Simulation summary

orthorhombic Tb-Fe-Ga compound TbFe₆Ga₆ (Immm) by r2SCAN+DMFT at 600 K with a fixed double counting → resistivity change with the assumed scattering rate scaled by 0.1 7 %, paramagnetic PF (DMFT, 600 K) 0.2 μW/(cm K²), κ_el (DMFT, PM phase, T = 600 K) 9.9 W/(m·K)
cubic Co-Mn-Al compound Co₂MnAl (Fm3̄m), double counting: fixed, bands: r2scan, kelvin: 600 by r2SCAN+DMFT at 600 K with a fixed double counting → resistivity change with the assumed scattering rate scaled by 0.1 12 %, paramagnetic PF (DMFT, 600 K) 0.3 μW/(cm K²), κ_el (DMFT, PM phase, T = 600 K) 7.6 W/(m·K)
orthorhombic Ca-Co-Ga compound CaCo₂Ga₃ (Cmcm) by r2SCAN+DMFT at 600 K with a fixed double counting → resistivity change with the assumed scattering rate scaled by 0.1 67 %
cubic Ti-Fe-Ni compound TiFeNi₆ (Fm3̄m), double counting: fixed, bands: r2scan, kelvin: 600 by r2SCAN+DMFT at 600 K with a fixed double counting → resistivity change with the assumed scattering rate scaled by 0.1 20 %, κ_el (DMFT, PM phase, T = 600 K) 12.0 W/(m·K)
Fe5Pd4 (I4/mmm) by r2SCAN+DMFT at 600 K with a fixed double counting → resistivity change with the assumed scattering rate scaled by 0.1 4 %, paramagnetic PF (DMFT, 600 K) 0.3 μW/(cm K²), κ_el (DMFT, PM phase, T = 600 K) 13.6 W/(m·K)
MnFeP2 (Pmc21) by r2SCAN+DMFT at 600 K with a fixed double counting → resistivity change with the assumed scattering rate scaled by 0.1 25 %, κ_el (DMFT, PM phase, T = 600 K) 7.7 W/(m·K)
full-Heusler Co₂MnGa, j: 0.35, double counting: fixed, bands: r2scan, kelvin: 600 by r2SCAN+DMFT at 600 K with J = 0.35 eV and a fixed double counting → resistivity change with the assumed scattering rate scaled by 0.1 20 %, paramagnetic PF (DMFT, 600 K) 3.5 μW/(cm K²), κ_el (DMFT, PM phase, T = 600 K) 10.2 W/(m·K)
Mn7Fe (Fm-3m) by r2SCAN+DMFT at 600 K with a fixed double counting → resistivity change with the assumed scattering rate scaled by 0.1 4 %, paramagnetic PF (DMFT, 600 K) 0.0 μW/(cm K²), κ_el (DMFT, PM phase, T = 600 K) 12.8 W/(m·K)
Co6Al5Si (Cmmm) by r2SCAN+DMFT at 600 K with a fixed double counting → resistivity change with the assumed scattering rate scaled by 0.1 78 %
MnFe14Ge (Cmmm) by r2SCAN+DMFT at 600 K with a fixed double counting → resistivity change with the assumed scattering rate scaled by 0.1 7 %, paramagnetic PF (DMFT, 600 K) 0.0 μW/(cm K²), κ_el (DMFT, PM phase, T = 600 K) 15.4 W/(m·K)
orthorhombic Mn-Sn compound Mn₃Sn₂ (Pnma) by r2SCAN+DMFT at 600 K with a fixed double counting → resistivity change with the assumed scattering rate scaled by 0.1 1 %, paramagnetic PF (DMFT, 600 K) 0.1 μW/(cm K²), κ_el (DMFT, PM phase, T = 600 K) 6.5 W/(m·K)
orthorhombic Fe-Ga compound Fe₂Ga (Pnma) by r2SCAN+DMFT at 600 K with a fixed double counting → resistivity change with the assumed scattering rate scaled by 0.1 4 %, paramagnetic PF (DMFT, 600 K) 0.1 μW/(cm K²), electronic thermal conductivity at 600 K from DMFT 10.9 W/(m·K)
monoclinic iron cobalt boride (FeCoB₂) (P2₁/m), j: 0.2, double counting: fixed, bands: r2scan, kelvin: 600 by r2SCAN+DMFT at 600 K with J = 0.2 eV and a fixed double counting → resistivity change with the assumed scattering rate scaled by 0.1 72 %
tetragonal Mn-Fe-Al compound MnFe₃Al₄ (P4/mmm) by r2SCAN+DMFT at 600 K with a fixed double counting → resistivity change with the assumed scattering rate scaled by 0.1 15 %, paramagnetic PF (DMFT, 600 K) 0.1 μW/(cm K²), electronic thermal conductivity at 600 K from DMFT 13.74 W/(m·K)
orthorhombic tungsten manganese boride (WMn₃B₄) (Pmm2), double counting: fixed, bands: r2scan, kelvin: 600 by r2SCAN+DMFT at 600 K with a fixed double counting → resistivity change with the assumed scattering rate scaled by 0.1 10 %, paramagnetic PF (DMFT, 600 K) 0.5 μW/(cm K²), κ_el (DMFT, PM phase, T = 600 K) 13.3 W/(m·K)
cubic Mg-Ni-Ga compound Mg₃Ni₂Ga (Fd3̄m) by r2SCAN+DMFT at 600 K with a fixed double counting → resistivity change with the assumed scattering rate scaled by 0.1 87 %